Task: estimate the r2SCAN+rVV10 result for the Co3Sn4(0001) surface [R-3m] (8.8 Å slab).
Answer: γ_surf 1.0 J m-2

Q: What does r2SCAN+rVV10 give for the CKNO(11-20) surface [R3m] (10.4 Å slab)?
A: The γ_surf is 0.2 J m-2.

Task: estimate the PET-OMat-S (machine-learned potential) result for the (100) surface of Ag2GeSSe2 [Cmc21] (18.2 Å film).
Answer: γ_surf 0.1 J m-2

Q: What does r2SCAN give for the (10-10) surface of Ti3Ru2Sn3 [P-62m] (12.6 Å film)?
A: The γ_surf is 1.7 J m-2.

Q: What does HSE06 give for the Co2Fe7(10-10) surface [P-3m1] (6.9 Å slab) (remark: doubtful: it includes the strain energy of another functional's geometry)?
A: The γ_surf is 2.4 J m-2.

Q: What does PBEsol give for the Ba2CuZn(10-10) surface [P63/mmc] (3.9 Å slab)?
A: The γ_surf is 0.7 J m-2.

Task: estimate the r2SCAN+SOC result for the HfSb2(010) surface [Pnnm] (11.2 Å slab) (remark: doubtful: it includes the strain energy of another functional's geometry).
Answer: γ_surf 0.9 J m-2

Q: What does r2SCAN give for the MoTa8(100) surface [I4/mmm] (14.7 Å slab)?
A: The γ_surf is 2.7 J m-2.

Task: estimate the PBEsol result for the AuCa4Pd2(10-11) surface [R-3m] (12.7 Å slab).
Answer: γ_surf 0.8 J m-2

Q: What does HSE12 give for the (001) surface of W2Mo8Cr [C2/m] (13.4 Å film) (remark: doubtful: it includes the strain energy of another functional's geometry)?
A: The γ_surf is 4.0 J m-2.

Q: What does LDA give for the ordered LiBr0.5I0.5(010) surface [Cm] (8.6 Å slab) (remark: doubtful: it includes the strain energy of another functional's geometry)?
A: The γ_surf is 0.2 J m-2.

Task: estimate the PBEsol result for the Co3Pt(100) surface [I4/mmm] (5.4 Å slab).
Answer: γ_surf 2.8 J m-2

Q: What does HSEsol give for the BiInMg(110) surface [F-43m] (12.4 Å slab) (remark: doubtful: it includes the strain energy of another functional's geometry)?
A: The γ_surf is 0.6 J m-2.

Q: What does PET-OMat-S (machine-learned potential) give for the Cu2LaY(110) surface [Fm-3m] (12.4 Å slab)?
A: The γ_surf is 0.7 J m-2.

Q: What does SevenNet-0 (machine-learned potential) give for the CoGa4LaRh2(11-20) surface [R-3m] (10.4 Å slab)?
A: The γ_surf is 1.2 J m-2.

Task: estimate the HSE06 result for the Au6ScZr2(100) surface [C2/m] (4.3 Å slab) (remark: doubtful: it includes the strain energy of another functional's geometry).
Answer: γ_surf 1.7 J m-2

Q: What does MACE-MPA-0 (machine-learned potential) give for the Al6RhZn2(10-10) surface [P-62m] (18.4 Å slab)?
A: The γ_surf is 0.9 J m-2.

Task: estimate the LDA result for the SrTe(10-10) surface [P63/mmc] (11.9 Å slab) (remark: doubtful: it includes the strain energy of another functional's geometry).
Answer: γ_surf 0.5 J m-2

Task: estimate the BEEF-vdW result for the Ir2SnU2(100) surface [P4/mbm] (3.8 Å slab) (remark: doubtful: it includes the strain energy of another functional's geometry).
Answer: γ_surf 1.6 J m-2

Q: What does PET-OMat-S (machine-learned potential) give for the DyNi2Si2(100) surface [I4/mmm] (5.9 Å slab)?
A: The γ_surf is 1.7 J m-2.

Task: estimate the SevenNet-l3i5 (machine-learned potential) result for the Co3Ni3V(0001) surface [P63/m] (10.0 Å slab).
Answer: γ_surf 2.0 J m-2

Task: estimate the PBEsol result for the (010) surface of AuAlS2 [P2/c] (3.5 Å film).
Answer: γ_surf 0.2 J m-2

Q: What does HISS give for the (10-10) surface of VRu3 [P63/mmc] (4.7 Å film) (remark: doubtful: it includes the strain energy of another functional's geometry)?
A: The γ_surf is 2.6 J m-2.

Task: estimate the r2SCAN+rVV10 result for the Cl3FK2V(010) surface [Immm] (4.9 Å slab) (remark: not the ground state; doubtful: it includes the strain energy of another functional's geometry).
Answer: γ_surf 0.4 J m-2

Q: What does HSE06 give for the HRbS(100) surface [Cmcm] (12.2 Å slab)?
A: The γ_surf is 0.1 J m-2.

Q: What does PBEsol give for the (001) surface of PdAu3In [Cmcm] (7.9 Å film)?
A: The γ_surf is 1.3 J m-2.

Task: estimate the PBEsol result for the (11-20) surface of Zr2TaMoC4 [R3m] (8.0 Å film).
Answer: γ_surf 3.2 J m-2

Task: estimate the r2SCAN result for the CaLa2Mg5(100) surface [I4/mmm] (5.0 Å slab) (remark: doubtful: the cells may differ in a second way, such as a distortion that only some of them made, so their differences needn't come from the stated change).
Answer: γ_surf 0.7 J m-2

Task: estimate the PBEsol result for the Co2N2Sr(100) surface [I4/mcm] (12.0 Å slab).
Answer: γ_surf 2.2 J m-2

Task: estimate the r2SCAN+SOC result for the ordered Mg0.2Zn0.8Zr(101) surface [P4/mmm] (6.5 Å slab) (remark: doubtful: it includes the strain energy of another functional's geometry).
Answer: γ_surf 1.8 J m-2

Task: estimate the PBEsol result for the CFeGe2MnSc2(010) surface [Cm] (7.3 Å slab).
Answer: γ_surf 2.2 J m-2

Task: estimate the WC result for the AgCu2Ni(100) surface [I4/mmm] (5.6 Å slab) (remark: doubtful: it includes the strain energy of another functional's geometry).
Answer: γ_surf 2.0 J m-2